Calculated properties

crystal	symmetry	theory	result
K2TiGeS5	#36	r2SCAN+rVV10 shifted to the HSE06 gap	index of refraction along a at a wavelength of 589 nm 2.67; b-axis refractive index at 589 nm 2.52; n_c(589 nm) 2.37
NaSbS2	C2/m	r2SCAN shifted to the HSE06 gap	b-axis refractive index at 589 nm 2.06; refractive index approximately perpendicular to (001) at a wavelength of 589 nm 2.87; n (λ = 589 nm, E at 5° to a) 3.36
Cs4YF7	#12	r2SCAN shifted to the HSE06 gap	b-axis refractive index at 589 nm 1.47; n (λ = 589 nm, E at 46° to c) 1.48; n (λ = 589 nm, E at 12° to a) 1.48
K5SbO5	#5	r2SCAN shifted to the HSE06 gap	b-axis refractive index at 589 nm 1.67; n (λ = 589 nm, E at 20° to a) 1.73; n (λ = 589 nm, E at 41° to c) 1.75
C30H22	P-1	r2SCAN+rVV10 shifted to the HSE06 gap	589 nm refractive index along an indicatrix axis inclined at 46° to b 1.69; n (λ = 589 nm, E at 37° to a) 1.98; n (λ = 589 nm, E at 29° to c) 2.04
Rb4HgBi2	#166	r2SCAN+rVV10 shifted to the HSE06 gap	refractive index for 589 nm light polarised normal to the c axis 2.55; n_c(589 nm) 5.47
AgCu2F5	#63	r2SCAN shifted to the HSE06 gap	index of refraction along a at a wavelength of 589 nm 1.84; b-axis refractive index at 589 nm 1.60; n_c(589 nm) 1.81
Cs3IBr2	#164	r2SCAN shifted to the HSE06 gap+SOC	refractive index for 589 nm light polarised normal to the c axis 1.68; n_c(589 nm) 1.69